First-principles data

V5Ta [P2/m, no. 10]
functional: WC
DOS near EF (about ±0.4 eV): 1.567 states/eV per atom

(100) PtRh3 surface [I4/mmm, no. 139], 3.8 Å film
functional: PET-MAD-S 1.6 (machine-learned potential)
specific surface energy: 2.61 J/m2

Ga3Al2BAs6 [P3m1], Hg substituting for Al (site 1 of 2), 1 in 6
functional: HSE06
computed largest energy gap near the Fermi level: 0.493 eV
computed electronic gap between occupied and empty levels: 0.000 eV

LaZnPO [P4/nmm], (101) surface, 7.3 Å film
functional: HSE06
computed Eg^dir: 1.988 eV
expt.: bulk LaZnPO (P4/nmm): band gap = 1.5 eV (approximate)

(001) AuScCaTe3 surface [P21/m, no. 11], 9.6 Å film
functional: HSE06
remark: doubtful: it includes the strain energy of another functional's geometry
specific surface energy: 0.17 J/m2

RhCu [I41/amd]
functional: rVV10
DOS near EF (about ±0.4 eV): 1.183 states/eV per atom

Ti3HfAs2P2 [P3m1, no. 156]
functional: PET-MAD-S 1.6 (machine-learned potential)
formation energy from the elements: -1.27 eV atom⁻¹

SnAgPt6 [P4/mmm, no. 123], magnesium-on-silver substitution (MgAg), 1 in 4
functional: HSE06
DOS near EF (about ±0.4 eV): 0.641 states/eV per atom

Zn5CdS3Se3 [Cm, no. 8], neutral vacancy on the selenium sublattice (VSe) (site 2 of 3), 36-atom cell, from the pure elements
functional: r2SCAN
E_form: 4.07 eV

V3O7 [Pmmn, no. 59]
functional: LDA
remark: doubtful: the moment doesn't fit the electron count, so bands are partly filled on this k-mesh
computed largest energy gap near the Fermi level: 1.824 eV
computed electronic gap between occupied and empty levels: 0.000 eV

wurtz-stannite HgCu2SiS4, vanadium-on-copper substitution, 1 in 8
functional: r2SCAN
a-axis lattice constant: 7.667 Å
b-axis lattice constant: 6.401 Å
c-axis lattice parameter: 6.340 Å
average of the 4 shortest interatomic distances from the doping site: 2.444 Å
ΔV_atom/V_atom: 1.088 %

Co3PdNi2 [P-6m2], (11-20) surface, 7.6 Å film
functional: vdW-DF2
DOS near EF (about ±0.2 eV): 1.304 states/eV per atom
degree of spin polarisation around EF: -80.16 %
maximum site-projected spin moment: 1.915 Bohr magnetons

ScHfPt [Pnma], Fe substituting for Pt, 1 in 8
functional: PBEsol
DOS near EF (about ±0.4 eV): 0.781 states/eV per atom

Cd5S4Se [I-4], (100) surface, 9.3 Å film
functional: PET-MAD-S 1.6 (machine-learned potential)
specific surface energy: 0.77 J/m2

In3GaNAs3 [P1], Si substituting for Ga, 1 in 4
functional: PBEsol
ΔE_sub: 0.16 eV

(11-20) Zr4GeC2As surface [P-6m2, no. 187], 8.4 Å film
functional: HSE03
computed band gap: 0.00 eV